Computed values

According to PBEsol, r-TiO2 (rutile phase) ((111) film clamped to the lattice of RhO2, space group C2/m, the ideal rutile cell's axes a ≤ b, single domain at 0 K and fixed strain) (remark: the same calculation in r2SCAN+rVV10 missed its lab check; a very soft mode makes the permittivity uncertain normal to the film; its symmetry isn't settled; undoped rutile TiO2 comes out much too soft) has a minimum principal static relative permittivity of 86.8, an intermediate principal value of the static permittivity tensor of 191 and a lower bound on the highest principal static permittivity of 520.
At the LAK level, alpha-ThSi2-type lanthanum disilicide (relaxed using the r2SCAN functional) shows an average carrier speed at the Fermi level of 7.64 ×10⁵ m/s.
According to r2SCAN + T-matrix and Boltzmann transport, N on C's site in C (space group Fd-3m) (charge +1, no free-carrier scattering, 1e20 defects/cm³) (remark: this method missed its lab check on dopants that give free carriers) has a defect contribution to the mean phonon scattering rate at 4 THz of 0.0072 ns⁻¹, a defect contribution to the mean phonon scattering rate at 6 THz of 0.038 ns⁻¹, a defect contribution to the mean phonon scattering rate at 8 THz of 0.13 ns⁻¹, a defect contribution to the mean phonon scattering rate at 12 THz of 0.75 ns⁻¹, a defect contribution to the mean phonon scattering rate at 16 THz of 3.6 ns⁻¹ and a defect contribution to the mean phonon scattering rate at 24 THz of 21 ns⁻¹.
At the PBEsol (partly with r2SCAN force constants) + T-matrix level, indium incorporated on the silicon sublattice in beta-silicon nitride (charge state -1) (remark: not checked against measurements; the defect's scattering is probably a little low; a weak resonance can come from the cell's size; this method makes the pure crystal's conductivity far too high) shows a frequency of resonant phonon scattering of 3.4 THz.
At the r2SCAN-D4//ωB97X-D3(BJ) level, gaseous Ta(NtBu)Br2 (name: dibromo(tert-butylimido)tantalum) (remark: not checked against measurements) shows a vertical IE of 7.98 eV, an IE_ad of 7.50 eV and an EA_v of 1.26 eV.
According to a collision-limit estimate on r2SCAN-D4//PBE0-D3(BJ), the gas-phase reaction [AlH2(vinyl)]2 → 2 AlH2(vinyl) (remark: not checked against measurements) has an upper-limit estimate of log10(k∞ / s⁻¹) at T = 200 °C of 3.0, an upper-limit estimate of log10(k∞ / s⁻¹) at T = 300 °C of 5.9 and an upper-limit estimate of log10(k∞ / s⁻¹) at T = 400 °C of 7.9.
At the transition-state theory on r2SCAN+rVV10 level, the reaction O-[C6H11]* + HfCl4 → O-HfCl3* + [C6H11]Cl at a full inhibitor layer of 3-hexyne (bound by hexyne + H* → C6H11*; 2.5 per nm²), less one molecule per cell, on amorphous HfO2 with 6.7 OH per nm² (1.19 nm² cell, gas at 10 Pa) (remark: not checked against measurements; one patch of a glass that a learned potential made; with estimated vibrations) shows a log10 of the frequency factor for reaction of the adsorbed molecule in s⁻¹ at 250 °C of 13.1 and a log10(k/s⁻¹) from the adsorbed state at 250 °C of -5.1.
According to r2SCAN+rVV10, tetragonal (P42/nmc) HfO2 with uncompensated vacancies on 1.56% of the O sites (clamped to the polar phase's (111) plane at +2% biaxial strain, in its own lowest orientation, Hf32O63 cell) (remark: this method missed its lab check; the tetragonal cell is distorted, and is tetragonal only on average) has a ΔE vs. polar Pca21 film of 49.9 meV per formula unit.
At the r2SCAN+rVV10 level, Si(NCO)4 adsorbed on bare Mo(110) (1.12 nm² cell) shows a non-dissociative adsorption energy (negative if bound) of -5.17 eV.
At the ωB97X-D3(BJ) level, gaseous InMe2(dmp)⁻ (doublet, rearranged, anion of: (3-dimethylaminopropyl)dimethylindium (DADI)) (remark: the ion is at best metastable) shows a zero-point energy of 6.419 eV.
According to PBEsol, Al on the Si site at the Si-terminated CoSi2(111)/Si-terminated 3C-SiC(111) coincidence interface (1.10 nm² of interface per solute atom, surface cell ratio 9:13, relative rotation 13.9°, residual SiC strain 1.5% / 1.5%) (remark: not checked against measurements; an idealized interface, with no sites tried inside the SiC) has an E_seg at the most stable segregation site, relative to a substitutional site in bulk CoSi2 (negative if bound) of -0.31 eV.
At the rev-vdW-DF2 level, the reaction CO* → C* + O* on Sc/Si-terminated ScSi(010) (axes c < a < b) (remark: the program warned about an electronic state) shows a transition-state C–O bond length for the bond being broken of 1.99 Å, an imaginary frequency of the transition state (magnitude, rigid slab) of 409 cm⁻¹, a q_ads(TS), net Bader charge of -2.65 e and a ΔE_ZPE‡ for the forward reaction of -0.05 eV.